compound  system  method  remark  enthalpy at 298 K relative to the separated reactants [kJ/mol]
prereaction complex for the ligand exchange Al(CH3)2Cl(g) + AlH(CH3)2(g) → AlH(CH3)Cl(g) + Al(CH3)3(g)  spin-zero state  PBE0-D3(BJ)//ωB97X-D3(BJ)  not checked against measurements  -143.3
the reactant complex of the gas-phase oxidative addition Co(CH2CHCH2)(CO)2 + SiH2Cl2 → Co(CH2CHCH2)(SiH2Cl)Cl(CO)2  singlet  r²SCAN-D4//ωB97X-D3(BJ)  not checked against measurements  -61.9